First-principles data

With B2GP-PLYP-D3(BJ)//ωB97X-D3(BJ), we obtain for the gas-phase ion-pair formation e⁻ + SiH2(NsBu2) → SiH2⁻ + NsBu2⁺ (rearranged) + e⁻ (remark: not checked against measurements) a thermochemical threshold energy at 0 K of 6.42 eV.
Calculations on the appearance of O⁺ from gaseous HfOI2 under electron impact (co-products: HfI2 + 2 e⁻) with r²SCAN-D4//ωB97X-D3(BJ) (remark: not checked against measurements) yield a thermochemical threshold energy at 0 K of 21.34 eV.
With r²SCAN-D4//ωB97X-D3(BJ), we obtain for the gas-phase DEA reaction COS + e⁻ → CO + S⁻ (remark: not checked against measurements) a thermochemical threshold energy at 0 K of 1.52 eV.
With ωB97M-V//ωB97X-D3(BJ), we obtain for the gas-phase DEA reaction SO2H2 + e⁻ → S(O)H2 + O⁻ (remark: not checked against measurements) a thermochemical threshold energy at 0 K of 2.82 eV.